PBEsol run on tetragonal B3Ga2N3P2 [I-4m2], pressurized to 9 GPa finished: a-axis lattice constant = 2.839 Å, c lattice constant = 23.74 Å, ρ_calc = 4.788 g/cm³, mean NN distance = 1.754 Å, shortest B–X distance (X in the first shell) = 1.633 Å, maximum distance from B to its first-shell neighbors = 1.846 Å